{"formula": "low-density a-InGaZnO4 (ρ = 5.53 g/cm³)", "case": "Zn atom (bonded to 4 O at 1.92 to 2.02 Å), melt-quench model no. 6, without defects", "xc": "r²SCAN", "remark": "such values missed their lab check; a learned potential made the glass", "C_Q(⁶⁷Zn) [MHz]": 20.9, "quadrupolar asymmetry": 0.79}
{"formula": "non-crystalline SiO2 with 4.1 surface OH groups per square nanometer", "case": "reaction O-H* + AlMe2(OiPr) → O-AlMe2* + iPrOH (AlMe2(OiPr) = isopropoxodimethylaluminium) at a full inhibitor layer of (dimethylamino)trimethylsilane (bound by SiMe3(NMe2) + H* → SiC3H9* + C2H7N; 2.8 per nm²), less one molecule per cell,, 1.45 nm² surface unit cell, gas-phase pressure of 10 Pa", "xc": "transition-state theory on optB88-vdW//r²SCAN+rVV10", "remark": "not checked against measurements; one patch of a glass that a learned potential made; the slab has a lower form; with estimated vibrations", "Ea for desorption of the gaseous product (Arrhenius, 250 °C) [eV]": 0.63, "base-10 logarithm of the product desorption rate constant in s⁻¹ at 250 °C": 10.9}
{"formula": "Si(100)-(2×1) with Cl-Si-Si-Cl surface dimers (one Cl per dimer atom)", "case": "reaction Ge2H6 → GeH2(GeH3)* + H* (opening one of the surface's Si-Si bonds), in-plane cell area 1.18 nm²", "xc": "rev-vdW-DF2//r²SCAN+rVV10", "remark": "r2SCAN+rVV10 missed its lab check on barriers; a lower path may exist", "energy barrier with respect to the adsorbed state [eV]": 2.02, "apparent activation energy relative to the separated reactants [eV]": 1.79}
{"formula": "In-Ga-Zn oxide (amorphous, 1:3:2 metal atomic ratio)", "case": "O atom (neighbours Ga at 1.95 Å (which has 4 O), Zn at 2.01 Å (4 O), Zn at 2.11 Å (4 O), In at 2.21 Å (6 O); 2.56 Å from the defect) at interstitial H (charge 0; as H on metal; nearest metals Zn at 1.6 Å, Ga at 2.5 Å, Zn at 2.8 Å, Ga at 3.0 Å and In at 3.2 Å)", "xc": "r²SCAN", "remark": "a learned potential made the glass; the structure isn't a minimum in HSE06; this form is never the stable one in HSE06", "isotropic ¹⁷O hyperfine constant a_iso [MHz]": -56.0, "principal ¹⁷O hyperfine coupling constant of smallest magnitude [MHz]": -31.0, "¹⁷O HFC tensor principal value of intermediate magnitude [MHz]": -32.0, "¹⁷O hyperfine coupling Azz (largest-magnitude principal value) [MHz]": -104}
{"formula": "monoclinic HfO2", "sg": "P21/c", "case": "C on O's site next to interstitial H, charge +1, at a 3-fold site of O, C1 symmetry, local vibrational mode: the 2nd highest of 3, a bend or wag of H across its bond to C", "xc": "r²SCAN", "fractional contribution of the defect's hydrogen atom to the kinetic energy of the mode": 0.90, "fractional contribution of the defect's carbon atom to the kinetic energy of the mode": 0.05, "squared amplitude of the normalised mass-weighted eigenvector on one O atom at a distance of 1.53 Å from the defect C": 0.05}
{"formula": "the reaction NH3* → NH2* + H* on Ru(0001) precovered with 11.8 O per nm²", "case": "1.02 nm² cell", "xc": "optB88-vdW//rev-vdW-DF2", "remark": "the same calculation in rev-vdW-DF2 missed its lab check on clean surfaces' barriers; any barrier to entering the layer is left out", "Ea,app (from the gas-phase reactant) [eV]": 0.33}
{"formula": "(0001) surface of β-Si3N4 terminated by NH2 (6.0 nm⁻²) and NH (6.0 nm⁻²)", "case": "etch step (*N)2(*NH)SiF + H2O(g) → (*N)2SiF(OH)···*NH2 (H2O adding across the Si-N back bond (to *NH); biaxially strained by -2%), A_cell = 1.44 nm²", "xc": "HSE06-D3(BJ)//r²SCAN+rVV10", "remark": "not checked against measurements", "ΔE_ads prior to reaction (< 0 when bound) [eV]": -0.42, "product energy minus the sum of the isolated reactant energies [eV]": 0.72}
{"formula": "the reaction MoOCl4* + Si* → MoOCl3* + SiCl* on Mo(321)", "xc": "RPBE//rev-vdW-DF2", "remark": "close to its periodic image, so may depend on the cell's size; only an estimate, as no saddle converged; further bonds break past the saddle", "transition-state energy relative to the separately adsorbed reactants [eV]": 0.39}